Task: estimate the HSE result for a missing N atom next to a Mn dopant on a Ga site (v_N–Mn_Ga) in wurtzite gallium(III) nitride (P6₃mc) (charge +3, spin 2, about Cs symmetry, nucleus: Ga with 4 N at 1.92 to 1.98 Å, 2.97 Å from the atom with the most spin, mean of 2 alike) (remark: the isotropic part lacks core polarization).
Answer: smallest-magnitude principal value of the ⁶⁹Ga hyperfine tensor 9.78 MHz, middle principal value of A(⁶⁹Ga) by magnitude 10.5 MHz and ⁶⁹Ga A-tensor eigenvalue of largest magnitude 13.8 MHz

Task: estimate the GGA-PBEsol result for one Ni adatom on strained Al(111) (εxx = εyy = +1.5%) (remark: the same calculation in r2SCAN+rVV10 missed its lab check on metal adatoms).
Answer: Eb of the adatom relative to the free atom (negative = bound) -4.768 eV

Q: What does r²SCAN+rVV10 give for an O atom (in OH; bonded to H, and to 3 Pd of the surface) of the adsorbed product of the step H2O → OH* + H* (H2O dissociates at a bond to H) on bare Pd(111) slab (coverage 0.95 per nm²) (remark: the product may have lower forms)?
A: The length of the O–H bond is 0.96 Å, the shortest O(adsorbate)–Pd(surface) bond length is 2.15 Å, the d_max(O–Pd_surf) is 2.16 Å and the Δz above the uppermost heavy atom of the adsorbate-free surface is 1.4 Å.

Q: What does PBEsol on r²SCAN+rVV10 geometries give for 2 Al_Mg + 2 N_O in 16-formula-unit rock-salt MgO (lowest arrangement found, stress-free, space group Fmmm, pseudocubic axes a ≤ b ≤ c) (remark: not checked against measurements)?
A: The a-axis Born effective charge averaged over the N atoms is -2.41 e, the average Z*bb(N) is -2.41 e, the site-averaged BEC of N along c is -2.01 e, the a-axis Born effective charge averaged over the O atoms is -2.03 e, the average Z*bb(O) is -2.03 e and the site-averaged BEC of O along c is -2.08 e.

Q: What does TASK give for a gallium vacancy near the interface of SiO₂ with the (1-100) surface of GaN (3.4 Å into the GaN from interface 2, at a site bonded to 4 N) (remark: one site in one model; shallow levels aren't counted; the defect moves or rebonds away from this site)?
A: The stable charge state at the VBM of GaN is 3 e and the stable charge state for the Fermi level at the GaN conduction band minimum is -3 e.

Q: What does r²SCAN give for a single additional Ta atom in titanium silicocarbide (P6₃/mmc) (having taken the site of one Ti, which it pushed off)?
A: The q_Bader(Ta) is 1.52 e, the Ta magnetic moment is 0.02 μ_B, the V_rel is 16.1 Å³, the closest Ta-C contact is 2.13 Å and the closest Ta-Si contact is 2.70 Å.

Task: estimate the HSE06 ΔSCF result for a Si atom (bonded to 2 Si at 2.33 to 2.35 Å and 2 Ge at 2.39 to 2.42 Å; 3.9 Å from the defect's centre; 4.8 Å into the Si0.5Ge0.5 from the interface) at a Si vacancy (charge 0; 7.7 Å into the Si0.5Ge0.5 from the interface) in a stack of pseudomorphic Si₀.₅Ge₀.₅/Si(001) (remark: atoms' shifts narrowly missed their lab check; one small model of the interface; the frozen core made Si's shifts 12% too large in test molecules).
Answer: Si 2p binding energy minus its average over interior sites of the Si₀.₅Ge₀.₅ without the defect -0.14 eV

Task: estimate the B3LYP-D4/C-PCM with no outer waters result for the aqueous [Cu(C₈H₄O₄)(H₂O)₂]⁻ ion (T-shaped, singlet, ligand bound by 1 carboxyl O; ligand, in any protonation state: phthalate).
Answer: bond length r(Cu–O) to the ligand's carboxyl group 1.912 Å, shortest Cu–OH2 bond length 1.975 Å and length of the longest copper–water bond 2.318 Å

Q: What does r²SCAN+rVV10//rev-vdW-DF2 give for SiH2I2 adsorbed on Ru/Si-terminated CsCl-type RuSi(110) precovered with 12.3 O per nm² (0.97 nm² cell) (remark: the same calculation in rev-vdW-DF2 missed its lab check on clean surfaces; the surface itself rearranges; the layer rearranges into a lower form than its reference; it may split as it lands; the search may have missed a lower arrangement of the layer; may include a further rebuilding of the surface)?
A: The energy of adsorption (negative = exothermic) is -0.67 eV.

Task: estimate the r²SCAN result for an Al dopant on a C site (Al_C) in 4H-silicon carbide (P6₃mc) (4H polytype, hexagonal (h) C site, charge +4, 1 unpaired electron, Al relaxed off the site, like an interstitial beside a vacancy) (remark: rough, as its electronic state depends on the k-points).
Answer: on-site spring constant k_min of aluminum in the most compliant direction 14.3 eV/Å², on-site force constant of Al along the intermediate principal axis 21.5 eV/Å² and maximum principal value of the onsite force-constant tensor Φii of the aluminum atom 22.8 eV/Å²

Task: estimate the r²SCAN result for an O atom (bonded to 1 In and 3 Zn; 3.80 Å from the defect) at an O vacancy holding two H (charge +2; as one H on metal and a hydroxyl; the missing O was bonded to 3 In and 1 Zn; nearest metals Zn at 1.7 Å, In at 2.0 Å, In at 2.6 Å, In at 3.0 Å and In at 3.6 Å) in amorphous In-Zn oxide (In:Zn = 1:3) (remark: such values missed their lab check; a learned potential made the glass).
Answer: electric quadrupole coupling constant C_Q of the O-17 nucleus -2.14 MHz and asymmetry parameter η of the electric field gradient tensor 0.75

Q: What does HSE06 on r²SCAN+rVV10 geometries give for a free-standing (101) film of 3 cation layers cut from monoclinic (P21/c) HfO2 (bare) (remark: not checked against measurements; the film left that phase as it relaxed, and what it became depends on the search; the k-mesh can miss a band edge)?
A: The ionisation potential averaged over the two faces is 9.86 eV and the calculated energy band gap (counting any surface states) is 6.64 eV.

Task: estimate the DD-r²SCAN result for interstitial H next to a W dopant on a Hf site (Hᵢ–W_Hf) in ordered Hf₀.₅Zr₀.₅O₂ (Pc) (net spin 1 μB at charge +2 and 2 μB at charge +1, in a metastable form at charge +1) (remark: the pair isn't bound at some charges).
Answer: generalised configuration coordinate offset ΔQ between the +2 and +1 charge states 1.61 amu^½ Å and peak atomic displacement for the +2/+1 charge-state pair 0.13 Å

Task: estimate the rev-vdW-DF2 result for the reaction Co(tmeda)(C₂H₅)Cl* + H* → Co(tmeda)Cl* + C₂H₆* on Co(0001) (tmeda: tetramethylethylenediamine) (remark: this method missed its lab check; the barrier may be far too high, as the path may not begin at the reactant's lowest pose; further bonds break past the saddle).
Answer: E_act vs. separately adsorbed reactants 1.17 eV

Q: What does r²SCAN give for the arsenic dangling bond with two Ga and one In back-bond neighbors near the interface between Al₂O₃ and In₀.₅Ga₀.₅As(110) (1.0 Å into the In0.5Ga0.5As from interface 1, the upper (110) face of In0.5Ga0.5As against Al2O3, total charge +1, reaction: As-H + H on an anion → bare As + H2) (remark: one path at one site in one model; the atom ends bonded to another, not bare; may include a change elsewhere in the stack; only H's modes are counted; not checked against measurements)?
A: The zero-point energy correction to the forward activation energy, with hydrogen is -0.153 eV, the zero-point energy correction to the forward activation energy, with deuterium is -0.109 eV, the zero-point vibrational energy correction to the reverse activation barrier, ordinary hydrogen (¹H) is -0.054 eV, the ZPE correction to the reverse activation energy (D) is -0.038 eV, the ΔZPE of reaction for H is -0.100 eV and the ΔZPE of reaction for D is -0.071 eV.

Task: estimate the RPBE//r²SCAN+rVV10 result for the removal of one surface atom as GeBr2(g) on asymmetric-dimer Si₀.₅Ge₀.₅(100)-p(2×2) dosed from the pristine state to 13.1 adsorbed Br per nm² (1.23 nm² cell) (remark: not checked against measurements; a rebuilt layer, which a real surface needn't reach; an upper bound; one random arrangement of the alloy).
Answer: energy cost of removal at the easiest site found, with any ligands abstracted from the surface -0.03 eV

Q: What does r²SCAN+rVV10 give for the reaction Si-O + HBr → Si-Br + H-O of one molecule with one Si-O bond in 7 at.% F-doped silica glass (SiOF) modeled as Si₃₆F₈O₆₈ (at one 1.63 Å bond picked for a low product, with the attacked Si bonded to 4 O, and the leaving O to 2 Si at an angle of 128° to the bond) (remark: the glass is a bond-switching model; the highest of 2 saddles)?
A: The calculated band gap Eg at Γ for the transition structure is 3.58 eV.

Q: What does rev-vdW-DF2//r²SCAN+rVV10 give for the etch step (*Ge)GeH2Cl + H2O(g) → *GeH + GeH2Cl(OH)(g) (H2O breaking the last Ge-Ge back bond) on Ge(111):H (1 H per top Ge) (1.25 nm² cell) (remark: not checked against measurements)?
A: The adsorption energy E_ads before reaction (negative = exothermic) is -0.22 eV, the energy of the separated products relative to the separated reactants is 0.45 eV, the reaction energy ΔEr (free reactants to adsorbed products, desorption excluded) is 0.26 eV and the energy required to desorb the volatile reaction product is 0.19 eV.

Task: estimate the r²SCAN+rVV10 on rev-vdW-DF2 geometries result for an ordered monolayer of the alcohol C18H38O (R-OH → RO* + H*, R = octadecyl, H* on a surface anion) on bare wurtzite ZnO(10-10) (remark: this kind of calculation missed its lab check; at one density or more, protons moved, so the layer isn't quite the equation's product).
Answer: surface coverage that minimizes the energy per molecule (out of 2.98, 3.98 and 4.47) 4.47 molecules/nm²

Task: estimate the r²SCAN+rVV10 result for RuCp2 adsorbed on α-cristobalite SiO2(101) with 4.9 OCH3 per nm² (coverage 0.61 per nm², intact) (remark: not checked against measurements; distant slab atoms move, so it may depend on the cell's size).
Answer: adsorption energy, defined as E(adsorbate/surface) − E(surface) − E(free adsorbate) -0.55 eV

Q: What does rev-vdW-DF2 give for hydrogen loss from adsorbed cyclo[CH₂CHCHCH₂CHCHCHCH] forming cyclo[CCH₂CHCHCHCHCH₂CH]* and H* on Al/Cu-terminated θ-CuAl₂(101) (remark: this method missed its lab check; the surface itself rearranges)?
A: The forward barrier Ea,fwd, referenced to the adsorbed reactant is 1.13 eV.

Q: What does RPBE ΔSCF on r²SCAN+rVV10 geometries give for an N atom (bonded to 2 C and Ta, and to Ni of the surface) of intact adsorbed Ta(NtBu)(NEt2)3 on bare NiSi(010), in the setting Pnma, whose b is the shortest axis (coverage 0.44 per nm²) (remark: its lab check passed, but had no case like this; the thin slab distorts; the surface is metastable, as it has a lower form)?
A: The binding energy of the N 1s photoemission line (zero at the Fermi level, calibrated using one measured line) is 398.53 eV.

Q: What does ωB97M-V/C-PCM//B3LYP-D4 give for the aqueous cleavage of the Si-N bond of the silicon oxynitride cluster model Si(OSiH₃)₃-NHSiH₃ by HF with HCl (3 further explicit waters, etchant at 1 mol/L, its parts already together, associative path) (remark: this method missed its lab check; ωB97M-V's Si-N barriers are far below those from measured etch rates)?
A: The Gibbs energy of activation at 25 °C taken as the largest increase from the reactants or any preceding minimum is 32.4 kJ/mol and the log10(k_Eyring/s⁻¹) per bond at 25 °C with 1 mol/L pre-associated etchant is 7.1.

Task: estimate the RPBE on r²SCAN geometries result for vacancy-mediated migration of Pd in zirconium monocarbide (Fm-3m) (on Zr's site, paired with a vacancy of Zr) (remark: the same calculation in r2SCAN missed its lab check; a lower path may be missing).
Answer: activation energy of diffusion at a fixed vacancy concentration 1.76 eV

Task: estimate the harmonic transition-state theory on RPBE//rev-vdW-DF2 result for the reaction Co(iPr-amd)2* → Co(CH3CH(CH3)NC(CH3)NC(CH3)CH3)(iPr-amd)* + H* on Co/Si-terminated CoSi(100) precovered with 2.6 CH3 per nm² (1.56 nm² cell, iPr-amd: N,N'-diisopropylacetamidinate) (remark: the barrier may be far too high, as the path may not begin at the reactant's lowest pose; may be too fast, as any rise to the separated fragments isn't counted; may be bound too weakly, as this method favours another spin).
Answer: log10 of the reactive sticking coefficient at 300 °C, neglecting site blocking by the layer -26.7

Q: What does BEEF-vdW + harmonic transition-state theory on rescaled rev-vdW-DF2 geometries and vibrations give for O diffusion toward the bulk at the Rh(111) surface (the most weakly bound atom of an adsorbed layer of 14.2 O atoms/nm² (8 per cell), with the others left on the surface, from its most stable site on the surface to that up to 2.15 Å deep) (remark: not checked against measurements; the saddle leads to a state with a displaced host atom)?
A: The base-10 logarithm of the rate constant in s⁻¹ at 200 °C is -11.4, the base-10 logarithm of the rate constant in s⁻¹ at 300 °C is -7.0 and the base-10 logarithm of the rate constant in s⁻¹ at 400 °C is -4.0.

Q: What does r²SCAN+rVV10 give for the etch step *AsH2 + *AsH → *As + AsH3(g) (AsH3 forming from AsH2 and a neighbouring AsH; once the site has reacted with 3 HBr) on unpassivated In₀.₅Ga₀.₅As(110) surface (1.46 nm² cell) (remark: not checked against measurements; a higher saddle may lie on the way; the alloy is an ordered stand-in; the initial surface may have a lower form)?
A: The kinetic barrier is 1.85 eV.

Q: What does ωB97X-D3(BJ) give for the pre-reaction complex of the gas-phase protolysis Hf(OH)F₃ + H₂O → Hf(OH)₂F₂ + HF (singlet)?
A: The Hf-F internuclear distance for the bond broken in going from reactants to products is 1.94 Å, the Mayer bond order of the Hf–F bond broken in the reaction is 0.88, the H-O internuclear distance for the bond broken in going from reactants to products is 0.97 Å, the Mayer bond order of the H–O bond broken in the reaction is 0.96, the Hf-O bond distance (bond that forms during the reaction) is 2.38 Å and the Hf-O Mayer bond order (bond formed by the reaction) is 0.29.

Q: What does HSE06 on r²SCAN geometries give for a Zn atom (bonded to 4 O; 3.26 Å from the defect) at an O vacancy holding two H (charge 0; as two H on metals; the missing O was bonded to 3 In; nearest metals In at 1.9 Å, In at 2.3 Å, In at 2.4 Å, Zn at 3.2 Å and Zn at 3.3 Å) in amorphous In-Zn oxide (In:Zn = 1:1) (remark: such values missed their lab check; a learned potential made the glass; includes a lasting rearrangement of the glass)?
A: The nuclear quadrupole coupling constant C_Q of ⁶⁷Zn is 21.5 MHz.

Q: What does r²SCAN+rVV10 give for an MFM capacitor at 0 V (ferroelectric: Pca21 Hf₀.₅Zr₀.₅O₂ (001), both electrodes: Si-terminated CoSi₂ (001)) (8 cation planes thick, ordered alloy, fluorite-type CoSi2 strained to fit the film, abrupt single-domain model, polarization counted from cubic fluorite, with 1/2 O removed and 1/2 N added for each outermost cation at its top interface, polarized away from the top interface, planes counted from the interface that the polarization points away from) (remark: not checked against measurements; the electrode is strained by up to 5.1%)?
A: The layer-projected DOS at the Fermi energy, cation layer 1 is 0.049 per eV per cation, the layer-projected DOS at the Fermi energy, cation layer 2 is 0.0025 per eV per cation, the layer-projected DOS at the Fermi energy, cation layer 3 is 0.00021 per eV per cation, the layer-projected DOS at the Fermi energy, cation layer 4 is 1.2e-05 per eV per cation, the layer-projected DOS at the Fermi energy, cation layer 5 is 3.4e-05 per eV per cation and the layer-projected DOS at the Fermi energy, cation layer 6 is 0.00046 per eV per cation.

Q: What does TASK give for interstitial O near the interface of amorphous HfO2 on amorphous In2O3 (2.4 Å into the amorphous HfO2 from interface 1, bonded to 1 Hf + 2 O at charge +2, bonded to 2 Hf + 2 In at charge -2) (remark: one site in one model; a metastable level in HSE06; the glass itself may hold the carrier; the defect moves or rebonds away from this site; the same calculation in HSE06 missed its lab check)?
A: The Et − Ev (-1/-2), a-In₂O₃ is 0.25 eV.

Task: estimate the r²SCAN result for Br-substituted CdTe (F-43m, 1.56% Br occupancy on the Te site, 2.3×10²⁰ cm⁻³) (periodic array of neutral dopants, at the undoped r2SCAN+rVV10 lattice, no spin-orbit coupling) (remark: not checked against measurements).
Answer: penetration of the Fermi level into the conduction band 0.749 eV